Calculated properties

the reaction SiH3N(CH3)2* → N(CH3)2* + SiH3* on Si-terminated MnP-type RhSi(011) (axes b < a < c) precovered with 3.8 CH2CHCH2 per nm², 1.58 nm² cell; rev-vdW-DF2 (remark: this method missed its lab check on clean surfaces' barriers; the layer has a lower arrangement that the search missed; the layer rearranges into a higher form than its reference, and a lower one may exist; any barrier to entering the layer is left out; only an estimate, as no saddle converged); transition-state energy referenced to the vapor-phase reactant: -0.55 eV
phosphosilicate glass (PSG) with P:Si = 1:8 (Si32P4O74 model), one Kr atom, at one cell's bottleneck, in a ring of 9 Si, 1 P and 10 O atoms, centred 1.37 Å from the nearest atom of the undisturbed glass, closest contact Kr to O 2.73 Å; PBE0-D3(BJ) on r²SCAN+rVV10 geometries (remark: not checked against measurements; the glass is a bond-switching model); E_TS − E_gas for permeation (TS: highest point of the easiest path through the glass, gas: free-gas reference state): 1.58 eV; diffusion barrier (highest point on the lowest-barrier path through the glass, relative to the lowest-energy site): 1.88 eV
Ni_Al at the (112)[1-10] symmetric tilt grain boundary in θ-CuAl2, area per solute atom of 0.83 nm²; RPBE (remark: not checked against measurements); minimum segregation energy over all sites, relative to a substitutional site in bulk CuAl2 (negative if bound): -0.96 eV
gas-phase protolysis TaH3Cp2 + N2H4 → TaH3(NH2NH)Cp + CpH; transition-state theory with Eckart tunneling on r²SCAN-D4//ωB97X-D3(BJ) (remark: the same calculation in ωB97M-V missed its lab check on rates); log10 of the high-pressure-limit rate constant (cm³ molecule⁻¹ s⁻¹) at 100 °C: -29.9; log10 of the high-pressure-limit rate constant (cm³ molecule⁻¹ s⁻¹) at 200 °C: -26.7; log10 of the high-pressure-limit rate constant (cm³ molecule⁻¹ s⁻¹) at 300 °C: -24.5; log10 of the high-pressure-limit rate constant (cm³ molecule⁻¹ s⁻¹) at 400 °C: -23.0
cubic NiAl (nickel monoaluminide) in No. 221, random distribution of Ag on the Al sublattice, defect-to-lattice-site ratio 6.1:100, corresponding to 12% of the aluminum positions; DFT (PBEsol); volumetric mass density: 6.67 g/cm3; volume dilatation referred to a perfect lattice of as many sites (uncertain by no less than 0.5 percentage points): 2.0 %
the reaction CH2CH2NH2* → CHCH2NH2* + H* on Co/Si-terminated CoSi2(110); RPBE//rev-vdW-DF2; activation energy (E_a) relative to the adsorbed reactant state: 0.96 eV
monoclinic hafnia, H-W pair (H_i–W_Hf), total magnetic moment 1 μB for q = +2 and 2 μB for q = +1, metastable configuration at q = +1; DFT (r2SCAN) (remark: the spin is unsure; the pair isn't bound at some charges; such values missed their lab check); E(q = +2, R_eq of q = +1) − E(q = +2, R_eq of q = +2): 0.90 eV; Huang–Rhys factor S for relaxation in charge state +2 from the geometry of charge state +1: 17; 1D effective phonon energy ħΩ, charge +2, +2/+1 CCD: 44 meV; E(q = +1, R_eq of q = +2) − E(q = +1, R_eq of q = +1): 0.91 eV; Huang–Rhys factor S for relaxation in charge state +1 from the geometry of charge state +2: 18; 1D effective phonon energy ħΩ, charge +1, +2/+1 CCD: 43 meV
hydroxylated rutile SnO2 (110) surface with terminal and bridging OH densities of 4.7 and 4.7 nm⁻² respectively, reaction O-SnMe(NMe2)2* + H2O → O-SnMe(NMe2)(OH)* + HNMe2 (co-reactant's ligand exchange; following O-H* + SnMe(NMe2)3 → O-SnMe(NMe2)2* + HNMe2; the grafted Sn is bonded to one O and one OH of the surface), 1.29 nm² slab cell; RPBE//r²SCAN+rVV10 (remark: r2SCAN+rVV10 missed its lab check on barriers; a barrierless path may exist; a lower path may exist; no saddle was found; sensitive to the slab's thickness); surface reaction barrier from the adsorbed reactant, E_act: -0.70 eV
bare Ni(111) surface, ordered monolayer of the phosphonic acid C12H27O3P (R-PO(OH)2 → RPO3* + H2, R = dodecyl), grafting density 4.81 molecules/nm², 1 per simulation cell; BEEF-vdW on rev-vdW-DF2 geometries (remark: not checked against measurements); per-molecule reaction energy ΔE_r (from the uncoated surface and gaseous reactant, ΔE_r < 0 favorable): -0.84 eV; WF of the uncoated surface: 5.28 eV
clean Mo(110) surface, band of the umbrella of CH3 bonded to N (2 modes per cell) at the reacting site before the step NMe2* → MeN=CH2* + H* (earlier: NMe2 is adsorbed alone), lateral cell size 1.1 nm²; rev-vdW-DF2 (remark: such values missed their lab check in r2SCAN+rVV10); intensity-weighted average harmonic wavenumber: 1404 cm^-1
single rhodium atom substituted into the copper lattice 3.7 Å beneath the (110) face; rev-vdW-DF2; height of the rhodium atom over the uppermost atoms of the pristine surface: -3.73 Å; off-site relaxation distance of rhodium: 0.01 Å; minimum Rh–Cu interatomic distance: 2.57 Å; atoms-in-molecules (AIM) charge of rhodium: -0.37 e; largest shift in a host atom's position: 0.04 Å
amorphous indium gallium zinc oxide with an atomic ratio of In:Ga:Zn = 10:1:1, In atom (bonded to 5 O; 3.80 Å from the defect) at an O vacancy holding one H (charge -1; as H on metal; the missing O was bonded to 4 In; nearest metals In at 2.0 Å, In at 2.4 Å, Zn at 2.6 Å, In at 2.8 Å and In at 2.8 Å); DFT (r2SCAN) (remark: such values missed their lab check, which had only other elements; a learned potential made the glass; it may ionize in a larger cell; metals trap two of the electrons, and in HSE06 such forms are almost never as stable as charge +1; includes a lasting rearrangement of the glass); QCC C_Q for In-115: 194 MHz; EFG tensor asymmetry: 0.40
cubic gallium phosphide, Cr substitutional on Ga (CrGa), charge -2, spin 5/2, about Td symmetry, nucleus: Ga with 4 P at 2.35 to 2.36 Å, 7.72 Å from the atom with the most spin, mean of 12 alike; r²SCAN on HSE06 geometries (remark: the isotropic part lacks core polarization; in a test radical the isotropic part was over 25% off the all-electron value); isotropic hf interaction constant a of ⁶⁹Ga: 3.54 MHz; axial hyperfine coupling constant b of ⁶⁹Ga (with A∥ = a + 2b): 0.13 MHz
ordinary near-interfacial Si–Si bond in a SiO2-on-Si0.5Ge0.5(001) stack (Si0.5Ge0.5 strained to a_∥ = a_Si), 1.6 Å into the Si0.5Ge0.5 from interface 1, total charge 0, reaction: Si-Si + HCl → Si-Cl + H-Si; hybrid DFT (HSE06) (remark: one path at one site in one model; not checked against measurements); reaction energy: 0.53 eV
aqueous oxidation of the Si-Si bond of SiF3-SiH2PH2 (a cluster model of phosphorus-doped silicon) by HO2⁻, stepwise oxidative pathway, 1 M etchant, 3 added explicit waters; ωB97M-V/SMD//B3LYP-D4 (remark: this method missed its lab check); maximum Gibbs energy rise from the reactants or any minimum to a later transition state at 25 °C: 36.7 kJ mol⁻¹; log10 of the per-bond transition state theory rate in s⁻¹ at 25 °C in 1 M etchant: 6.4
clean Co(0001) surface, C atom (in C11H10Co2O5; bonded to 2 C and 2 Co) of the adsorbed product of the step CCTBA → CO* + C11H10Co2O5* (CCTBA dissociates at its Co-C bond), coverage = 1.19/nm2; r²SCAN ΔSCF on r²SCAN+rVV10 geometries (remark: its lab check passed, but had no case like this; the product may have lower forms); BE(C 1s) relative to the Fermi edge with single-line experimental calibration: 283.64 eV
reaction H2O + Si(OH)3(Si(SiH3)3) → Si(OH)4 + SiH(SiH3)3 in aqueous solution, undissociated species, c = 1 mol/L, pure H2O as implicit solvent only; LC-ωPBE-D3(BJ)/SMD//B3LYP-D4 (remark: checked against only a few measurements); Gibbs free energy change for the reaction at 25 °C: -97.5 kJ mol⁻¹
V_W in the near-interface region of amorphous HfO2 on a WS2 monolayer, in monolayer WS2, 3.1 Å from interface 2, coordinated by 6 S; r²SCAN+rVV10 (remark: one site in one model; a metastable level in HSE06; the carrier is trapped on other atoms nearby; not converged with the cell's size; the same calculation in HSE06 missed its lab check); ε(+1/0) − E_VBM (monolayer WS2): 0.16 eV
amorphous Ga-Zn oxide (Ga:Zn = 5:1), O atom (bonded to 2 Ga and 1 Zn; 3.73 Å from the defect) at an O vacancy (charge 0; the missing O was bonded to 3 Ga; nearest metals Ga at 1.5 Å, Ga at 1.6 Å, Ga at 2.1 Å, Ga at 3.6 Å and Ga at 3.7 Å); DFT (r2SCAN) (remark: such values missed their lab check; a learned potential made the glass); oxygen-17 quadrupolar coupling C_Q: 4.83 MHz; EFG tensor asymmetry: 0.37
H_i in low-density a-InGaZnO4 (ρ = 4.75 g/cm³), 168-atom supercell, sample 6; HSE06 + transition-state theory with r²SCAN prefactors (remark: a learned potential made the glass; the activation energy is too high, to judge by measurements); log₁₀(D / cm² s⁻¹) in charge state +1 at 100 °C: -20.1; log₁₀(D / cm² s⁻¹) in charge state +1 at 200 °C: -16.3; log₁₀(D / cm² s⁻¹) in charge state +1 at 300 °C: -13.7
aqueous SiH2(GeH3)-GeH3 + OH⁻ reaction (Si–Ge cleavage, SiGe cluster model), etchant at 1 mol/L, no additional explicit waters, associative path; r²SCAN-D4/SMD//B3LYP-D4 (remark: this method missed its lab check; with so few waters the barrier may be far off; ωB97M-V's barriers for Ge and SiGe are far above those from measured etch rates); maximum Gibbs energy rise from the reactants or any minimum to a later transition state at 25 °C: 25.1 kJ mol⁻¹; log10 of the per-bond transition state theory rate in s⁻¹ at 25 °C in 1 M etchant: 8.4
clean Si(001)-2×1 at an in-plane strain of −1.5%, reaction S (adatom) + Si (top layer) → S (top layer) + Si (adatom) (an adatom's exchange into the top layer), 2.29 nm² slab cell; RPBE//r²SCAN+rVV10 (remark: not checked against measurements; a bare dimer is flat rather than buckled in some state); E_act, greatest rise from an energy minimum to a first-order saddle point: 1.71 eV; reverse barrier (largest rise from a minimum to a saddle): 0.95 eV
alpha-gallium nitride, Sc-Li pair (ScGa–LiGa), spin-polarized, total moment 3 μB at charge state +1 and 2 μB at charge state 0; HISS (remark: the same atoms are lower as another defect; the spin is unsure; such values missed their lab check); vertical PL energy, conduction band electron captured by the defect at q = +1: 2.76 eV; vertical hole photoionization energy of the defect in charge state +1: 1.30 eV
amorphous In-Zn oxide (In:Zn = 1:1), O atom (of a hydroxyl; neighbours Zn at 2.13 Å (which has 4 O), In at 2.24 Å (6 O), In at 2.40 Å (5 O); H at 0.990 Å; 0.99 Å from the defect) at interstitial H (charge +1; as a hydroxyl; nearest metals Zn at 2.2 Å, In at 2.6 Å, In at 2.7 Å, In at 2.7 Å and In at 2.9 Å), 1 eV broadening, energy scale calibrated to ZnO's measured peak; r²SCAN with half a core hole (remark: such values missed their lab check; a learned potential made the glass); O K-edge onset energy (σ = 0.25 Mb): 532.96 eV; intensity-weighted mean energy of the O K-edge absorption (528–548 eV): 539.68 eV; photon energy of the 1st of 2 absorption maxima at the oxygen K edge: 535.8 eV; energy position of oxygen K-edge XANES peak 2 of 2: 539.9 eV